{"compound": "hexagonal Sc2ZnN", "space_group": "P63/mmc", "method": "r²SCAN+rVV10", "net moment [μB/atom]": 0.00}
{"compound": "Cu3Ni4HfV16O48", "space_group": "C2", "method": "HSE06", "density [g/cm³]": 3.72, "energy above competing phases [meV/atom]": 29}